crystal; case; functional; remark; infrared intensity (per cell, field normal to the surface) [km/mol]
pristine Si(001)(2×1); band of the wag of SiH2 bonded to Cl and Si (one mode per cell) at the reacting site after the step SiH3Cl(g) → SiH2Cl* + H* (at the two atoms of one dimer (bare Si and bare Si)), 2.4 nm² cell; r²SCAN+rVV10; "not checked against measurements; this method's intensities are noisy on Si and Ge, and weak ones by twofold or more; the product may have lower forms"; 52
amorphous SiO2 with 4.1 OH per nm²; "band of the skeletal bend at Si bonded to C and three O (mixed with the antisymmetric Si-O stretch of O bonded to C and Si; one mode per cell) at the reacting site after the step O-H* + Si(nPr)(OMe)3 → O-Si(nPr)(OMe)2* + MeOH, 1.5 nm² cell"; DFT (PBEsol); "not checked against measurements; one small patch, and a learned potential made the glass; the product may have lower forms"; 1.5